Calculated properties

| formula | symmetry | system | method | remark | substitution energy [eV] |
|---|---|---|---|---|---|
| fluorite EuF<sub>2</sub> | - | O at the F position, sublattice concentration 1/16 | SevenNet-l3i5 (machine-learned potential) | - | 0.9 |
| MgAg6Cl8 | I4/mmm | Se substituting for Cl (6-fold site), 1 in 16 | MS2 | doubtful: it includes the strain energy of another functional's geometry | 1.2 |
| ordered Mg<sub>0.5</sub>Cd<sub>0.5</sub>Se<sub>0.25</sub>Te<sub>0.75</sub> | Amm2 | Bi at the Se position, sublattice concentration 1/4 | PBE | - | 2.5 |
| Hf2CSn MAX phase | P63/mmc | In substituting for Sn, 1 in 8 | r2SCAN | - | -0.1 |
| AgI | I4/mmm | Se at the I position, -0.8% biaxial strain in the (001) plane, 1/16 doping | PBEsol | - | 1.0 |
| RuO2 | P42/mnm | P substituting for O, 1 in 16 | r2SCAN | - | 3.6 |
| Ti<sub>5</sub>Ge<sub>3</sub> | P6<sub>3</sub>/mcm | Hf at the Ti position (8-fold site), sublattice concentration 1/20 | WC | doubtful: it includes the strain energy of another functional's geometry | 0.6 |
| cubic antiperovskite Ca<sub>3</sub>NSb | - | S at the Sb position, sublattice concentration 1/7 | LDA | doubtful: it includes the strain energy of another functional's geometry | -0.1 |